At the evGW0 from r2SCAN level, Ti3GeO8 [Cmmm] shows a minimum vertical QP gap in eigenvalue-only self-consistent GW with fixed W (evGW0) of 3.59 eV. According to r2SCAN meta-GGA, Nb3Mo2Ru [Cmmm, No. 65] has a magnetic moment per atom of 0.00 Bohr magnetons per atom. At the r2SCAN, from the elastic constants level, Th [Fm-3m] shows a longitudinal sound velocity v_l (polycrystalline average) of 3.05 km/s, a polycrystalline shear wave velocity v_s of 1.86 km/s and a Debye characteristic temperature from elastic data of 189 K. In experiments on it, the longitudinal speed of sound is 2850 m/s, or 2.85 km/s (fcc), the transverse speed of sound is 1.63 km/s (fcc) and the Debye temperature is 163 K (0 K, from elastic constants). According to r2SCAN meta-GGA, Cu3GaSe4 [I-42m, No. 121] has a cell volume per atom of 21.0 Å³ per atom. According to r2SCAN meta-GGA, Nb5Pd4P4 [I4/m] has a formation enthalpy of -0.82 eV per atom. According to r2SCAN meta-GGA, the (010) surface plane of MgZn2S3 [Fdd2, No. 43] has a surface energy γ of 0.58 J m-2. According to r2SCAN+rVV10, the (010) surface plane of wurtzite-kesterite Ag2ZnSiS4 (atoms: as cut) has a semilocal ionization energy of 5.46 eV and a χ (semilocal DFT) of 3.22 eV. At the r2SCAN+rVV10 level, CuGa3As2Te2 [C2, No. 5] shows a modulus of rigidity of 35 GPa and a modulus of elasticity of 89 GPa. At the G0W0 with spin-orbit coupling level, GeICl3 [P21/m] shows a theoretical E_g of 5.67 eV. According to r2SCAN+rVV10, Sc7Sb2Te2 [Imm2, No. 44] has a bulk modulus B_0 of 75 GPa. According to RPBE, the (110) surface of LaMg3 [Fm-3m] has a RPBE-calculated hydrogen adsorption energy ΔE_H* of -0.41 eV. At the G0W0 with spin-orbit coupling level, cubic In2O3 shows a theoretical E_g of 2.90 eV. When In2O3 (Ia-3) is measured, the band gap is 2.6 eV (298 K, indirect).